{"compound": "triclinic MoO₄Zn(001) surface", "space_group": "P1̄", "method": "r2SCAN", "γ_surf [J/m2]": 0.37}